Crystal, System, Method, Remark, Adsorption energy before reaction (negative if bound) [eV], Reaction energy (from the separated reactants to the separated products) [eV], "Reaction energy (from the separated reactants to the adsorbed products, before desorption) [eV]", Desorption energy of the gaseous product [eV]
(101)-oriented alpha-cristobalite SiO2 with a silanol number of 4.9 OH/nm2 (all single silanols), "reaction O-WF5* + MeOH → O-WF4(OMe)* + HF (co-reactant's ligand exchange; following O-H* + WF6 → O-WF5* + HF; the grafted W is bonded to one O of the surface), periodic cell with a 1.63 nm² cross section", HSE06-D3(BJ)//r2SCAN+rVV10 with a ωB97M-V cluster correction, not checked against measurements, -0.83, -0.23, -0.61, 0.38